Computed values

Calculations on a Ga dangling bond (backed by three N) with added OH near the interface of Si3N4 on the polar faces of Al0.25Ga0.75N (0.6 Å into the Al0.25Ga0.75N from interface 1, the metal face, (0001), of Al0.25Ga0.75N against Si3N4) with HISS (remark: one site in one model; shallow levels aren't counted; a lower structure may be missing; the passivant also bonds to other atoms; the carrier is trapped on other atoms nearby; its depth differs with its charge) yield a stable charge with the Fermi level at the VBM of Al0.25Ga0.75N of 2 e and a stable charge with the Fermi level at the CBM of Al0.25Ga0.75N of 0.00 e.